Q: What does SCAN+rVV10 give for O12 Pb1 Se4 Sn1 [P1̄, triclinic]?
A: The ΔH_mix relative to SnSe₂O₆ (P21/c) and PbSe₂O₆ (P21/c) is -0.093 meV atom⁻¹.